Simulation summary

DFT-PBEsol predicts that Pb2CrWO6 (Fm-3m) (+1.6% uniaxial strain along [110], other dimensions held) has a net magnetization of 0.2 Bohr magnetons per atom. r2SCAN+D3(BJ) gives ZrMoS4 (#12) an electronic DOS in a window of about ±0.2 eV centered on the Fermi energy of 0.629 states/eV per atom, an arithmetic mean of the Voigt and Reuss shear moduli of 31.16 GPa, an E_VRH of 75.64 GPa and a νH of 0.214.